1. ZrCu₂As₂ (No. 164): DFT (r2SCAN) ⟨ε2^inter⟩ (800–2500 nm) 23